First-principles data

formula & case & theory & remark & result \\
\hline
the reaction cyclo[CH(SiI)CHCHCHCH]* → (Cp)* + SiI* on Si-terminated NiSi2(111) & - & rev-vdW-DF2 & this method missed its lab check & activation barrier from the adsorbed reactant 0.46 eV \\
β-Si3N4(0001) with 6.0 NH2 and 6.0 NH per nm² & band of the antisymmetric N-H stretch of weakly hydrogen-bonded NH2 bonded to Hf and Si (one mode per cell) at the reacting site after the step N-HfCl3* + NH3 → N-HfCl2(NH2)* + HCl (earlier: HfCl4 binds at N-H and loses Cl as HCl), 1.5 nm² cell & PBEsol & such values missed their lab check in r2SCAN+rVV10; the product may have lower forms & harmonic wavenumber 3485 cm-1 \\
the gas-phase dissociation NO3 → NO2 + O & parent molecule: the neutral radical of the nitrato ligand & B2GP-PLYP-D3(BJ)//ωB97X-D3(BJ) & not checked against measurements & bond dissociation energy at 0 K 1.88 eV \\
amorphous HfO$_{2}$ surface bearing 6.7 OH groups per nm² & HfI4 adsorbed on a full inhibitor layer of trimethoxy(propyl)silane (bound by Si(nPr)(OMe)3 + H* → SiC5H13O2* + CH4O; 2.5 per nm²), less one molecule per cell,, 1.19 nm² cell & rev-vdW-DF2//r2SCAN+rVV10 & not checked against measurements; includes a rearrangement of the surface; one patch of a glass that a learned potential made & molecular adsorption energy (negative if bound) -1.17 eV \\